Ti₂VSi₆ [Fddd, no. 70]; r²SCAN; heat of formation: -0.50 eV/atom
Sc₇Tl₃ [Immm, no. 71]; r²SCAN; heat of formation: -0.33 eV/atom
UCo₂Be₂ [I4/mmm, no. 139]; GGA-PBE; heat of formation: -0.13 eV/atom
LiSrIrIn₄ [P4/mmm, no. 123]; r²SCAN; heat of formation: -0.34 eV/atom
Cu₃Co₃O₈ [Pmm2, no. 25]; r²SCAN; heat of formation: -1.02 eV/atom
Rb₃AuS₂ [R3̄c, no. 167]; r2SCAN+rVV10; heat of formation: -1.09 eV/atom
CrV₃O₆ [R3, no. 146]; r2SCAN+U; heat of formation: -2.47 eV/atom
Li₃AlCrN₄ [P4̄2m, no. 111]; r²SCAN; heat of formation: -0.64 eV/atom
TiW₄C₅ [R3̄m, no. 166]; r²SCAN; heat of formation: -0.32 eV/atom
Ga(SO4)F [C2/m]; r2SCAN+rVV10; heat of formation: -1.86 eV/atom
SrGa₂S₄ [I4̄, no. 82]; r2SCAN+rVV10; heat of formation: -1.32 eV/atom
Na4GeO4 [I-42m]; r²SCAN; heat of formation: -1.76 eV/atom